compound, case, theory, remark, nuclear quadrupole coupling constant C_Q of ¹⁷O [MHz]
amorphous InGaZnO4 of low density (5.53 g/cm³), "O atom (bonded to 3 In and 1 Zn; 2.75 Å from the defect) at an O vacancy holding one H (charge -1; as H on metal; the missing O was bonded to 2 In and 1 Zn; nearest metals In at 2.0 Å, In at 2.1 Å, Zn at 2.7 Å, Zn at 3.5 Å and In at 3.6 Å)", HSE06 on r2SCAN geometries, "such values missed their lab check; a learned potential made the glass; it may ionize in a larger cell; metals trap two of the electrons, and in HSE06 such forms are almost never as stable as charge +1", -2.64